bare Ru(0001) as against amorphous Ta2O5 with 4.7 × 10¹⁴ OH/cm², initial uptake of bis(ethylcyclopentadienyl)ruthenium after the inhibitor acetylacetone (enol) (100 Pa; a full layer wherever it stays), precursor at 10 Pa by transition-state theory on optB88-vdW//r2SCAN+rVV10 (no better than guessing on published processes) (remark: r2SCAN+rVV10 missed its lab check on sticking probabilities; first steps on ideal surfaces, not a film's selectivity; one patch of a glass that a learned potential made; the slab has a lower form; this approach missed its lab check on selectivity; uptake on Ru(0001) is rough) => log10 of the uptake rate on Ru(0001) over that on Ta2O5 (150 °C) 11.7